DFT results

| Compound | Space group | Theory | ν of the strongest IR band [1/cm] | IR intensity of the most intense mode [km/mol] | Summed IR intensity ΣI_IR [km/mol] | ω_LO,max [1/cm] |
|---|---|---|---|---|---|---|
| Al1 Ga1 Mg1 Se3 Te1 | P1, #1 | r²SCAN+rVV10 and r²SCAN | 280 | 322 | 1961 | 381 |
| corundum-type Mg4Ta2O9 | P-3c1 | r²SCAN | 626 | 2099 | 12268 | 809 |
| O6 Pd1 V2 | C2/c, #15 | r²SCAN | 637 | 4843 | 11600 | 986 |
| As1 Bi1 Ca2 O6 | Cmc21, #36 | r²SCAN | 335 | 891 | 6196 | 854 |
| W3MoS8 | P-6m2 | r²SCAN+rVV10 and r²SCAN | 384 | 38.7 | 72.3 | 473 |
| sulvanite Cu3NbS4 | P-43m | r²SCAN | 433 | 508 | 522 | 442 |
| B1 Mg2 N3 Zn1 | P63/mmc, #194 | r²SCAN | 1802 | 1682 | 5283 | 1868 |
| SrCaSi | Pnma | r²SCAN | 221 | 481 | 2012 | 277 |
| B1 Ca3 N3 | P4/mmm, #123 | r²SCAN | 240 | 2281 | 6835 | 1775 |
| Ba2Ag2AsP | P-6m2 | r²SCAN+rVV10 and r²SCAN | 203 | 725 | 1873 | 231 |
| Ag2HgSiTeS3 | Cm | r²SCAN+rVV10 and r²SCAN | 476 | 807 | 2642 | 532 |
| AlBS3 | Cmc21 | r²SCAN+rVV10 and r²SCAN | 459 | 807 | 2511 | 787 |
| HoFeO3 | Pnma | r²SCAN+U and HSE06 | 322 | 952 | 4913 | 671 |
| BaCuP2O7 | P-1 | r²SCAN and HSE06 | 1040 | 1436 | 6978 | 1251 |
| Fe2 O14 P4 Pd1 | P21/c, #14 | r²SCAN+U and HSE06 | 1134 | 3789 | 21516 | 1311 |
| TaVO5 | P4/n | r²SCAN | 750 | 7076 | 13573 | 1028 |